Simulation summary

At the HSE06 level, Mg$_2$Pd$_4$In$_3$ in P$\bar{3}$m1, #164 shows a calculated band gap of 0.00 eV.
At the HSE12 level, InGa$_5$Se$_2$S$_4$ in Cm, #8 shows a calculated band gap of 2.43 eV.